First-principles data

Within DFT (r2SCAN), a (100)-oriented surface of Sc2MgZr (#123) (terminated by a half layer of MgZr over 2 Sc) is found to have a surface energy of 1.4 J/m².
A (10-11)-oriented surface of Mg3N2 (#167) (terminated by Mg over N, Mg and N) was studied in DFT (r2SCAN), where its surface energy equals 2.1 J/m².
A (101)-oriented surface of LaAuBi2 (#129) (terminated by Bi over AuBi) was studied in r2SCAN+rVV10, where its surface energy equals 0.8 J/m².
A (100)-oriented surface of Y6Co2Ga (#71) (terminated by Y over Y and Y2Co2Ga) was studied in DFT (r2SCAN), where its surface energy equals 1.1 J/m².
A (110)-oriented surface of Sr2BiGaO6 (#87) (terminated by a half layer of Sr2O2 over O) was studied in DFT (r2SCAN), where its surface energy equals 1.3 J/m².
Within DFT (r2SCAN), the (10-10) surface of YAuSn (P63mc) (ending in half a plane of Y over AuSn) is found to have a surface energy of 1.4 J/m².
Within DFT (r2SCAN), the (100) surface of SrCaO2 (I41/amd) (ending in SrCaO2 over SrCaO2) is found to have a surface energy of 0.7 J/m².
Within DFT (r2SCAN), a (10-12)-oriented surface of Hf (#194) (terminated by Hf over 2 Hf) is found to have a surface energy of 1.8 J/m².
A (110)-oriented surface of Cs2SiAs2 (#72) (terminated by Cs over As) was studied in r2SCAN+rVV10 (remark: The ionisation energy lies outside the usual range, so it may be wrong), where its surface energy equals 0.2 J/m².
Within r2SCAN+U, the (100) surface of MnF3 (C2/c) (ending in half a plane of F over F and Mn) is found to have a surface energy of 0.4 J/m².
Within DFT (r2SCAN), the (110) surface of SbP2O6 (Cmcm) (ending in SbO over O) is found to have a surface energy of 0.4 J/m².
Within DFT (r2SCAN), the (10-11) surface of FeTi2(PO4)3 (R-3c) (ending in half a plane of PO2 over O) is found to have a surface energy of 1.1 J/m².
Within DFT (r2SCAN), a (10-1)-oriented surface of CuSnF6 (#2) (terminated by a half layer of F over 2 F, CuSn, 2 F and 2 F) is found to have a surface energy of 0.3 J/m².
Within r2SCAN+rVV10, the (101) surface of In2SnTe (I-42d) (ending in half a plane of In over Te) is found to have a surface energy of 0.6 J/m².
A (110)-oriented surface of Ge3Sb4O12 (#220) (terminated by O over a half layer of Sb, O and Ge) was studied in DFT (r2SCAN), where its surface energy equals 0.7 J/m².
Within r2SCAN+U, a (10-10)-oriented surface of SrMgCoF6 (#163) (terminated by Co (out of MgCo) over a half layer of F, a half layer of F, Mg (out of MgCo) and Sr2F4) is found to have a surface energy of 0.8 J/m².
Within r2SCAN+rVV10, a (10-14)-oriented surface of KGdS2 (#166) (terminated by S over KGd) is found to have a surface energy of 0.6 J/m².
A (101)-oriented surface of Ca5Si3 (#140) (terminated by a half layer of Ca over Ca and Si) was studied in DFT (r2SCAN), where its surface energy equals 0.9 J/m².
Within DFT (r2SCAN), a (110)-oriented surface of gamma′-Ni3Ga (terminated by a half layer of NiGa over 2 Ni) is found to have a surface energy of 2.2 J/m².
The (110) surface of BaPd (Cmcm) (ending in Ba over Pd) was studied in DFT (r2SCAN), where its surface energy equals 0.7 J/m².
Within DFT (r2SCAN), a (301)-oriented surface of ZrW4O12 (#139) (terminated by O over a half layer of W and 2 O) is found to have a surface energy of 1.0 J/m².
A (001)-oriented surface of ScRhAu2 (#123) (terminated by a half layer of Au over ScRh) was studied in DFT (r2SCAN), where its surface energy equals 1.7 J/m².
Within r2SCAN+rVV10, a (10-11)-oriented surface of BaCaAg2As2 (#164) (terminated by a half layer of Ca over Ag) is found to have a surface energy of 0.8 J/m².
A (011)-oriented surface of LuCu2 (#74) (terminated by LuCu over Cu) was studied in DFT (r2SCAN), where its surface energy equals 1.3 J/m².
Within DFT (r2SCAN), a (100)-oriented surface of YFe4Ge2 (#136) (terminated by Ge over Fe) is found to have a surface energy of 1.9 J/m².
Within DFT (r2SCAN), a (001)-oriented surface of SrTiPt2Al (#119) (terminated by a half layer of Sr over Pt) is found to have a surface energy of 1.2 J/m².
A (110)-oriented surface of YAg2 (#139) (terminated by YAg2 over YAg2) was studied in DFT (r2SCAN), where its surface energy equals 1.0 J/m².
Within r2SCAN+rVV10, a (001)-oriented surface of CdIn2SiAs4 (#121) (terminated by a half layer of In over 2 As) is found to have a surface energy of 0.9 J/m².
Within DFT (r2SCAN), a (001)-oriented surface of LaRu2RhB2 (#65) (terminated by a half layer of LaB2 over Ru2Rh) is found to have a surface energy of 2.1 J/m².
A (100)-oriented surface of Cu5Cr2O10 (#2) (terminated by Cu over O) was studied in DFT (r2SCAN), where its surface energy equals 0.5 J/m².
The (011) surface of Rh6Zn5Si (Immm) (ending in half a plane of Zn over Rh, Zn and Rh) was studied in DFT (r2SCAN), where its surface energy equals 2.1 J/m².
The (001) surface of SrAl4 (I4/mmm) (ending in half a plane of Sr over Al) was studied in DFT (r2SCAN), where its surface energy equals 1.1 J/m².